- AgGe2Sc2 (P4/mbm): DFT-r2SCAN bulk modulus 97 GPa